Computed values

bare Mo(110), reaction Ta(NtBu)(NMe2)3 → Ta(NtBu)(NMe2)2* + NMe2* (Ta(NtBu)(NMe2)3 = (tert-butylimido)tris(dimethylamido)tantalum), 1.12 nm² cell / r2SCAN+rVV10 / dTS(Ta–N) of the bond cleaved in the reaction 3.08 Å / lower bound for the imaginary normal-mode frequency of the first-order saddle point 40 cm-1